Calculated properties

## h-BN (space group P63/mmc), vacancy of N, net spin 0 μB at charge +1 and 1 μB at charge 0
HSE06 hybrid DFT results
remark: such values missed their lab check
relaxation energy in charge state +1, from the equilibrium geometry of charge state 0: 0.89 eV
Huang–Rhys S of the final charge state +1 after a vertical transition at the geometry of charge state 0: 17
effective phonon energy at charge +1, +1/0 configuration coordinate: 47 meV
relaxation energy in charge state 0, from the equilibrium geometry of charge state +1: 0.56 eV
Huang–Rhys S of the final charge state 0 after a vertical transition at the geometry of charge state +1: 11
effective phonon energy at charge 0, +1/0 configuration coordinate: 42 meV

## amorphous ternary oxide containing indium and zinc in a mole ratio of 1 to 1, In atom (bonded to 5 O; 3.23 Å from the defect) at interstitial H (charge -1; as a hydroxyl; nearest metals Zn at 2.5 Å, Zn at 2.6 Å, Zn at 2.7 Å, In at 2.9 Å and Zn at 3.2 Å)
r2SCAN meta-GGA results
remark: such values missed their lab check, which had only other elements; a learned potential made the glass; it may ionize in a larger cell; metals trap two of the electrons, and in HSE06 such forms are almost never as stable as charge +1
¹¹⁵In quadrupolar coupling constant C_Q: 222 MHz
electric field gradient asymmetry parameter: 0.61

## ZrN(100) slab, initially bare, with Cl surface coverage of 9.5 atoms per square nanometre, 0.84 nm^2 surface supercell
RPBE//r²SCAN+rVV10 results
φ: 5.75 eV
work-function difference, modified minus unmodified surface: 3.62 eV

## monoclinic gallia, magnesium–vacancy defect pair (MgGa–VGa), occupying the Ga(4 O, mean 1.84 Å) and Ga(6 O, mean 2.00 Å) sites, net magnetization 1 μB in charge state +1 and 2 μB in charge state 0, metastable configuration in charge states +1 and 0
DD-r²SCAN + one-dimensional multiphonon theory with HSE06 coupling results
remark: the same atoms are lower as another defect; may be a broken-symmetry spin state; one charge is never the lowest (negative U); the pair isn't bound at some charges; the carrier's state changes on the way, so the curve is extrapolated; from an extrapolated curve; other routes probably dominate; such values missed their lab check badly, and real capture can be far faster
σn(T = 300 K) for direct multiphonon capture of an electron at a defect of charge +1: 3.7e-24 cm²

## AlN(0001) surface with three F atoms per four surface Al atoms, F atom (bonded to Al of the surface) of reacted CF2 (split into C (on Al and N) and 2 × F (on Al)), at a coverage of 1.00/nm²
PBEsol ΔSCF on r²SCAN+rVV10 geometries results
remark: its lab check passed, but had no case like this; the slab has an unscreened polarization field; the slab's own field lowers the top's lines by roughly 0.55 eV against the substrate's; other products may be lower
F 1s binding energy (referenced to the vacuum level of the adsorbate-free surface, calibrated to one measured line): 690.60 eV

## wurtzite ZnO (space group P63mc), S on O's site next to a vacancy of O, charge +1, spin 1/2, about Cs symmetry, nucleus: Zn with 3 O at 1.93 to 1.94 Å, 3.07 Å from the atom with the most spin, mean of 2 alike
PBEsol on HSE06 geometries results
remark: this charge is never the stable one
⁶⁷Zn electric quadrupole coupling e²qQ/h: 42.3 MHz
spin density integrated over the atom's Voronoi cell: 0.137 electrons

## bare W(110) surface, surface W atom (bonded to 10 W, and to Ti of the adsorbate; level with the adsorbate-free surface's top heavy atom) beside the adsorbed product of the step TiCl4 → TiCl3* + Cl*, at a coverage of 0.88/nm²
RPBE ΔSCF on r²SCAN+rVV10 geometries results
remark: its lab check passed, but had no case like this; the product may have lower forms
BE(W 4f7/2) relative to the Fermi edge with single-line experimental calibration: 30.95 eV
ΔEB(W 4f7/2) relative to the substrate line: -0.44 eV

## α-cristobalite SiO2(101) with 4.9 single silanols per nm², band of the bend of OH bonded to Si (one mode per cell) at the reacting site after the step O-Hf(C5H5)(NMe2)(OH)* + H2O → O-Hf(C5H5)(OH)2* + HNMe2 (earlier: HfCp(NMe2)3 binds at O-H and loses NMe2 as HNMe2, then H2O replaces the grafted group's NMe2 with OH, releasing HNMe2), 1.6 nm² cell
r²SCAN+rVV10 results
remark: not checked against measurements; the product may have lower forms
infrared intensity per cell for polarization perpendicular to the surface: 100 km/mol

## Si3H8 on the Si-terminated CoSi2(111) surface bearing 1.3 N,N′-diisopropylacetamidinate ligands per nm², 1.49 nm² cell, iPr-amd: N,N'-diisopropylacetamidinate
rev-vdW-DF2 results
largest Si-H bond length inside the adsorbate: 1.50 Å
r(Si–Si) within the adsorbate: 2.35 Å

## gaseous Ni(OH)(dmap), name: (1-dimethylamino-2-propoxo)(hydroxo)nickel
binary-encounter-Bethe (BEB) theory on G0W0 levels//ωB97X-D3(BJ) results
remark: not checked against measurements
total ionisation cross section σ_ion for 70 eV electrons: 23.1 Å²
total ionisation cross section σ_ion for 100 eV electrons: 23.4 Å²
total ionisation cross section σ_ion for 200 eV electrons: 19.9 Å²
total ionisation cross section σ_ion for 500 eV electrons: 12.4 Å²
total ionisation cross section σ_ion for 1000 eV electrons: 7.77 Å²

## hexagonal lanthanum(III) oxide (space group P-3m1), nitrogen–vacancy defect pair (NO–VLa), charge +2, at a 4-fold site of O, C1 symmetry, local vibrational mode: the highest of 3, mainly a stretch of O-N
RPBE at r²SCAN's lattice results
remark: its lab check passed, but had no case like this
vibrational frequency in the harmonic approximation: 1300 cm-1

## SiO2 film on the GaN(1-100) substrate, O atom (bonded to 1 H at 0.97 Å, 1 Si at 1.71 Å and 1 Ga at 2.00 Å; 1.7 Å from the defect's centre; 0.9 Å into the amorphous SiO2 from the interface) at a Ga dangling bond (backed by three N) with added H (charge +2; 0.3 Å into the amorphous SiO2 from the interface) in a stack
r²SCAN ΔSCF on HSE06 geometries results
remark: atoms' shifts narrowly missed their lab check; one small model of the interface; the passivant doesn't stay bonded at the defect; a bond of the stack has broken; the defect has rebonded away from its first site
O 1s core-level shift relative to the same atom in the defect-free structure: 4.37 eV

## the reaction SiH3CH3* → SiH2CH3* + H* on Si-terminated tetragonal MoSi2(112) precovered with 1.8 C6H6 per nm², 1.65 nm² cell
optB88-vdW//rev-vdW-DF2 results
remark: the same calculation in rev-vdW-DF2 missed its lab check on clean surfaces' barriers; an adsorbed state may be short-lived
reverse activation energy relative to the separately adsorbed products: 1.26 eV

## TS for inward diffusion of N at Ru(10-11), 10.6 N/nm² (7/cell), weakest-bound adatom, surface ↔ subsurface (≤ 2.15 Å deep), most stable site of each, rest on the surface
rev-vdW-DF2 results
remark: the highest saddle may be that of a move along the surface
largest atomic displacement in the host lattice caused by all the cell's nitrogen atoms together: 0.27 Å
substrate deformation energy per supercell caused by all its N atoms: 1.67 eV

## Ta(NMe2)5 adsorbed on GaN(0001), with OH on three in four of the top Ga atoms and H2O on the rest, molecular adsorbate, areal density 0.95 nm⁻²
r²SCAN+rVV10 results
remark: the slab has an unscreened polarization field; the surface is metastable, as it has a lower form
surface distortion energy: 0.01 eV
adsorbate distortion energy: 0.07 eV
ΔE_int of the deformed adsorbate and slab: -0.85 eV
E_ads,nl (nonlocal dispersion part of the adsorption energy): -0.67 eV

## bare InP(110), band of the Mo-Cl stretch of Cl bonded to Mo (one mode per cell) at the reacting site after the step MoO2Cl2 → MoO2Cl* + Cl*, 1.5 nm² cell
r²SCAN+rVV10 results
remark: the product may have lower forms
vibrational frequency in the harmonic approximation: 450 cm-1

## gaseous Sr(C17H29)2(thf) (C17H29 has SMILES CC(C)(C)c1cc(C(C)(C)C)[c-](C(C)(C)C)c1), from the crystal with space group P21/c, 4 formula units per primitive cell, hypothetical packing copied from the Ba analogue
rev-vdW-DF2 results
permanent electric dipole moment (μ): 6.00 D
average Sr–O bond length: 2.606 Å
average Sr–C bond length: 2.857 Å

## amorphous multicomponent oxide with In, Ga and Zn cations in a mole ratio of 1:2:1, Ga atom (with a share of the trapped electrons; neighbours O at 1.88, 1.92 and 1.98 Å; nearest metal Ga at 2.47 Å; 1.63 Å from the defect) at an O vacancy (charge 0; the missing O was bonded to 1 In and 2 Ga; nearest metals Ga at 1.6 Å, Ga at 1.6 Å, In at 2.9 Å, Ga at 3.1 Å and Zn at 3.1 Å)
r2SCAN meta-GGA results
remark: a learned potential made the glass
additional s electron count in the atom's sphere compared with its defect-free value: 0.11

## hydroxylated bixbyite In2O3(111) with 3.4 bridging OH per nm², etch step *In + *OH + HF(g) → *In-F + H2O(g) (HF turning OH into H2O), supercell cross-section 1.78 nm²
r²SCAN+rVV10 results
change in supercell dipole along the outward surface normal, from the pre-reaction surface to the post-reaction surface free of gaseous products: -0.24 e Å

## V_O–N complex near the Si(001)/Si4O5N2 interface, 0.3 Å from interface 1 on the amorphous Si4O5N2 side
r2SCAN meta-GGA results
remark: one site in one model; the same calculation in HSE06 missed its lab check
Fermi energy relative to the Si VBM at which charge states 0 and -1 are equally stable: 0.00 eV

## SiH2I2* → SiH2I* + I* on CoSi(100) (Co/Si-terminated) with 1.3 nm⁻² of preadsorbed N,N'-diisopropylacetamidinate, 1.56 nm² cell, iPr-amd: N,N'-diisopropylacetamidinate
RPBE//rev-vdW-DF2 results
remark: not checked against measurements
reaction energy E_rxn, non-interacting separate adsorbates: -0.95 eV

## amorphous ternary oxide containing gallium and zinc in a mole ratio of 2 to 1, O atom (neighbours Ga at 1.85 Å (which has 4 O), Ga at 1.85 Å (4 O), Zn at 2.02 Å (4 O)), no defects, quench #4, broadening = 1 eV, energy calibrated to expt. ZnO peak
r²SCAN with half a core hole results
remark: not checked against measurements; a learned potential made the glass
peak absorption cross section at the oxygen K edge (1st peak out of 3): 0.93 Mb
absolute height of the 2nd of 3 peaks in the oxygen K-edge absorption spectrum: 1.27 Mb
O K-edge XANES peak cross-section (peak 3 of 3): 0.51 Mb

## antiferrodistortive strontium titanium oxide, technetium atom occupying a titanium lattice site (TcTi), N↑ − N↓ equivalent to 2 μB at q = +1 and 3 μB at q = 0
DD-r²SCAN + one-dimensional multiphonon theory with HSE06 coupling results
remark: the carrier changes its orbital on the way; depends on the cell's size; may include a distortion of the host itself; other routes probably dominate; such values missed their lab check badly, and real capture can be far faster
σn(T = 300 K) for direct multiphonon capture of an electron at a defect of charge +1: 7.9e-18 cm²

## TiTaN2 (space group I4_1/amd), O at a vacancy trap on the Ti sublattice, O next to 1 Ti and 2 Ta and 3 N, including the vacancy's formation, O taken from O2 gas, removed Ti referred to the pure element
RPBE on rescaled r²SCAN geometries results
remark: not checked against measurements; the real crystal is probably full of vacancies, unlike this ideal one
dissolution energy neglecting zero-point vibrations: 1.56 eV
E_sol incl. r2SCAN ZPE: 1.63 eV

## Ni(111) with an adatom, reaction NiCl2(CO)* → NiCl2(CO)(g) at the added Ni atom (originally bonded to 3 Ni), 1.30 nm² cell
RPBE//r²SCAN+rVV10 results
remark: not checked against measurements; a state may be metastable; another spin state is close in energy
energy required for desorption of the etch product: 2.13 eV

## amorphous ternary oxide containing indium and zinc in a mole ratio of 2 to 1, Zn atom (bonded to 4 O; 3.74 Å from the defect) at an O vacancy holding one H (charge +1; as H on metal; the missing O was bonded to 3 In and 1 Zn; nearest metals In at 2.1 Å, Zn at 2.4 Å, In at 2.6 Å, In at 2.7 Å and In at 3.0 Å)
HSE06 on r²SCAN geometries results
remark: such values missed their lab check; a learned potential made the glass; includes a lasting rearrangement of the glass
⁶⁷Zn C_Q: 24.1 MHz

## bond-breaking step NH3* → NH2* + hydrogen adatom on rhodium (211) with a preadsorbed NH density of 9.4 nm⁻², cell cross-section 1.07 nm^2
r²SCAN+rVV10//rev-vdW-DF2 results
remark: the same calculation in rev-vdW-DF2 missed its lab check on clean surfaces' barriers; the slab's lower magnetic state isn't used
energy barrier for the surface reaction from the adsorbed initial state: 1.20 eV
reverse activation energy relative to the separately adsorbed products: 1.40 eV
transition-state energy referenced to the vapour-phase reactant: 0.64 eV

## amorphous multicomponent oxide with In, Ga and Zn cations in a mole ratio of 5:1:3, In atom (bonded to 5 O at 2.00 to 2.20 Å), non-defective cell, melt-quench realization 6
r2SCAN meta-GGA results
remark: such values missed their lab check, which had only other elements; a learned potential made the glass
¹¹⁵In quadrupolar coupling constant C_Q: -192 MHz
electric field gradient asymmetry parameter: 0.12

## H at an interstitial site in amorphous In-Sn oxide (In:Sn = 1:1 at. ratio)
HISS results
remark: a learned potential made the glass; leaves out levels buried in the valence band
scatter (standard deviation) over sites of the occupied Kohn-Sham level of H, q = -1: 0.30 eV

## 1H-WSe2 monolayer, free-standing, with two side-by-side Se vacancies in the upper Se plane and one Ga atom, relaxed adsorption geometry, approach from above
r²SCAN+rVV10 results
net Bader charge of Ga: 0.16 e
Hirshfeld magnetic moment of Ga: 0.15 μ_B
net magnetic moment (spin): 1 μ_B
shortest Ga–W interatomic distance: 2.50 Å

## amorphous multicomponent oxide with In, Ga and Zn cations in a mole ratio of 3:1:1, O atom (bonded to 2 In and 1 Ga; 2.42 Å from the defect) at interstitial H (charge -1; as H on metal; nearest metals Zn at 1.6 Å, In at 2.0 Å, In at 2.7 Å, Ga at 3.1 Å and In at 3.4 Å)
HSE06 on r²SCAN geometries results
remark: such values missed their lab check; a learned potential made the glass; usually not the lowest form at this charge
¹⁷O C_Q: 5.79 MHz

## HCOO on (CH3)3CN/Mo(110) at a precoverage of 1.7 (CH3)3CN/nm², cell cross-section 1.75 nm^2
r²SCAN+rVV10//rev-vdW-DF2 results
remark: the same calculation in rev-vdW-DF2 missed its lab check on clean surfaces
E_f [H2O(g)/CH4(g)/H2(g) reference]: -0.24 eV